Simulation summary

With PBE, we obtain for Pb4CdSnTe6 (P-3m1) a lattice parameter along the a axis of 4.574 Å, a c of 22.39 Å, a ρ_calc of 7.473 g/cm³ and a mean distance to the closest neighbouring atom of 3.210 Å.

Calculations on Pd₂SeS₃ (Pc) with rev-vdW-DF2 yield a lattice parameter along the a axis of 7.370 Å, a b of 5.595 Å, a c of 5.685 Å, a ρ_calc of 5.498 g/cm³, a mean distance to the closest neighbouring atom of 2.240 Å and a conventional unit cell angle β of 90.58 degrees.

Calculations on Ga₄AlPAs₄ (R3m) (-1% biaxial strain in the (0001) plane) with PBEsol yield a lattice parameter along the a axis of 3.934 Å, a c of 48.92 Å, a ρ_calc of 4.835 g/cm³, a mean distance to the closest neighbouring atom of 2.408 Å, a min. P–1NN distance of 2.356 Å and a longest P–neighbour distance in the first coordination sphere of 2.391 Å.

With PBEsol, we obtain for PtCo₃Si₄ (Amm2) (+1.5% biaxial strain in the (010) plane) a lattice parameter along the a axis of 3.483 Å, a b of 5.549 Å, a c of 9.835 Å, a ρ_calc of 8.461 g/cm³, a mean distance to the closest neighbouring atom of 2.349 Å and a min. Co–1NN distance of 2.312 Å.